Formula & Symmetry & System & Functional & Remark & Maximum stable charge state, q_max [e] \\
\hline
rutile MgF2 & P42/mnm & interstitial W & DD-RSH-CAM & a lower state may be missing; a further charge may be stable; the carriers may be the host's own; a charge may not be stable; this method missed its lab check & 6 \\